DFT results

At the GGA-PBEsol level, tetragonal (P42/nmc) HfO2 with Sr on 3.12% of the cation sites, compensating vacancies on 1.56% of the O sites and uncompensated vacancies on 3.12% of the O sites (stress-free, one quasi-random Hf31SrO61 cell) (remark: the same calculation in r2SCAN+rVV10 missed its lab check; the tetragonal cell is distorted, and is tetragonal only on average) shows a total energy relative to the ferroelectric orthorhombic phase (Pca21) of 34.5 meV per formula unit.

According to r²SCAN+rVV10, ZrO2:Ba,W (6.25 and 6.25 cat%, respectively) in the monoclinic P21/c phase (fully relaxed, single Zr28Ba2W2O64 SQS) (remark: not checked against measurements) has a total energy relative to the ferroelectric orthorhombic phase (Pca21) of -15.2 meV per formula unit.

At the r²SCAN+rVV10 level, non-polar orthorhombic (Pbcn) Hf0.5Zr0.5O2 with La on 6.25% of the cation sites and H on 3.12% of the anion sites (stress-free, one quasi-random Hf15Zr15La2O62H2 cell) (remark: not checked against measurements) shows a total energy relative to the ferroelectric orthorhombic phase (Pca21) of 88.9 meV per formula unit.

According to GGA-PBEsol, the P21/c polymorph of HfO2 with an overall cation-site Y occupancy of 6.25%, a compensating O-site vacancy fraction of 1.56% and the dopants ordered to fill contiguous cation planes one at a time, perpendicular to the polar polymorph's c axis (variable-cell relaxation to zero stress, Hf30Y2O63 supercell) (remark: not checked against measurements) has a total energy relative to the ferroelectric orthorhombic phase (Pca21) of -51.7 meV per formula unit.

According to r²SCAN, lanthanum- and hydrogen-doped tetragonal Hf0.5Zr0.5O2 (space group P42/nmc) with La on 3.12% of the cation sites and H on 1.56% of the anion sites (fully relaxed, single Zr16Hf15LaO63H SQS) (remark: the same calculation in r2SCAN+rVV10 missed its lab check) has a total energy relative to the ferroelectric orthorhombic phase (Pca21) of 56.3 meV per formula unit.

At the r²SCAN level, monoclinic (P21/c) ZrO2 with Al on 12.5% of the cation sites and compensating vacancies on 3.12% of the O sites, with the dopants filling adjacent cation planes in turn, normal to the polar phase's c axis (stress-free, Zr28Al4O62 cell) (remark: not checked against measurements; the polar phase is strongly distorted; the monoclinic phase is strongly distorted) shows a total energy relative to the ferroelectric orthorhombic phase (Pca21) of -28.7 meV per formula unit.